With rev-vdW-DF2, we obtain for the decomposition of adsorbed SiH2N(C(CH3)(NCH(CH3)2))(CH(CH3)2) to adsorbed N,N'-diisopropylacetamidinate and adsorbed SiH2 on the silicon-terminated (111) surface of NiSi2 (iPr-amd: N,N'-diisopropylacetamidinate) a N-Si distance in the transition state (breaking bond) of 2.63 Å, a magnitude of the transition state's imaginary frequency (rigid slab) of 120 cm-1, a net Bader charge on the adsorbate in the transition state of -0.55 e and a zero-point correction to the forward barrier of -0.09 eV. Calculations on the reaction SiN(C(CH3)(NCH3))(CH3)* → Me-amd* + Si* on Si-terminated CoSi2(111) (Me-amd: N,N'-dimethylacetamidinate) with rev-vdW-DF2 yield a N-Si distance in the transition state (breaking bond) of 2.85 Å, a magnitude of the transition state's imaginary frequency (rigid slab) of 89 cm-1, a net Bader charge on the adsorbate in the transition state of -0.42 e and a zero-point correction to the forward barrier of -0.10 eV. Calculations on SiH3N(CH3)2* → N(CH3)2* + SiH3* on Si-terminated tetragonal MoSi2(112) with rev-vdW-DF2 yield a N-Si distance in the transition state (breaking bond) of 2.39 Å, a magnitude of the transition state's imaginary frequency (rigid slab) of 202 cm-1, a net Bader charge on the adsorbate in the transition state of -0.52 e and a zero-point correction to the forward barrier of -0.06 eV. With rev-vdW-DF2, we obtain for SiHN(CH3)2* → N(CH3)2* + SiH* on the Si-terminated ZrSi2(021) surface (c < a < b) a N-Si distance in the transition state (breaking bond) of 2.53 Å, a magnitude of the transition state's imaginary frequency (rigid slab) of 194 cm-1, a net Bader charge on the adsorbate in the transition state of -0.65 e and a zero-point correction to the forward barrier of -0.04 eV. Calculations on the reaction SiN(C(CH3)(NCH(CH3)2))(CH(CH3)2)* → iPr-amd* + Si* on Cu(111) (iPr-amd: N,N'-diisopropylacetamidinate) with rev-vdW-DF2 yield a N-Si distance in the transition state (breaking bond) of 2.79 Å, a magnitude of the transition state's imaginary frequency (rigid slab) of 61 cm-1, a net Bader charge on the adsorbate in the transition state of -0.09 e and a zero-point correction to the forward barrier of -0.07 eV. Calculations on SiClN(C(CH3)(NCH3))(CH3)* → Me-amd* + SiCl* on the Co/Si-terminated CoSi(100) surface (Me-amd: N,N'-dimethylacetamidinate) with rev-vdW-DF2 yield a N-Si distance in the transition state (breaking bond) of 2.33 Å, a magnitude of the transition state's imaginary frequency (rigid slab) of 80 cm-1, a net Bader charge on the adsorbate in the transition state of -0.36 e and a zero-point correction to the forward barrier of -0.01 eV. Calculations on the reaction SiN(CH3)2* → N(CH3)2* + Si* on Si-terminated HfSi(210) (axes b < c < a) with rev-vdW-DF2 yield a N-Si distance in the transition state (breaking bond) of 2.78 Å, a magnitude of the transition state's imaginary frequency (rigid slab) of 98 cm-1, a net Bader charge on the adsorbate in the transition state of -0.80 e and a zero-point correction to the forward barrier of -0.06 eV. With rev-vdW-DF2, we obtain for the reaction SiI2N(CH3)2* → N(CH3)2* + SiI2* on Si-terminated C49-TiSi2(021) (axes a < c < b) (remark: the saddle has no imaginary mode on a rigid slab; further bonds break past the saddle) a N-Si distance in the transition state (breaking bond) of 3.07 Å, a net Bader charge on the adsorbate in the transition state of -1.14 e and a zero-point correction to the forward barrier of -0.04 eV. Calculations on SiCl2N(CH3)2* → N(CH3)2* + SiCl2* on TiSi(210) (Si-term., b < c < a) with rev-vdW-DF2 yield a N-Si distance in the transition state (breaking bond) of 3.14 Å, a magnitude of the transition state's imaginary frequency (rigid slab) of 21 cm-1, a net Bader charge on the adsorbate in the transition state of -0.83 e and a zero-point correction to the forward barrier of -0.06 eV. With rev-vdW-DF2, we obtain for SiF2N(CH3)2* → N(CH3)2* + SiF2* on Si-terminated TaSi2(10-12) a N-Si distance in the transition state (breaking bond) of 3.09 Å, a magnitude of the transition state's imaginary frequency (rigid slab) of 50 cm-1, a net Bader charge on the adsorbate in the transition state of -0.86 e and a zero-point correction to the forward barrier of -0.06 eV. Calculations on the reaction SiN(C(CH3)(NCH3))(CH3)* → Me-amd* + Si* on Ni-terminated δ-Ni2Si(100) (axes b < a < c) (Me-amd: N,N'-dimethylacetamidinate) with rev-vdW-DF2 yield a N-Si distance in the transition state (breaking bond) of 2.77 Å, a magnitude of the transition state's imaginary frequency (rigid slab) of 88 cm-1, a net Bader charge on the adsorbate in the transition state of 0.01 e and a zero-point correction to the forward barrier of -0.03 eV.